Calculated properties

SevenNet-0 (machine-learned potential) predicts that Ba2ZrTiO6 (Fm-3m, no. 225) (R3m before relaxation) has an energy relative to the Fm-3m structure of 0.00 meV/atom.

LDA (VWN) predicts that ZrS2 (I41/amd, no. 141) (remark: doubtful: it includes the strain energy of another functional's geometry) has an energy relative to the Fm-3m structure of -119.4 meV/atom.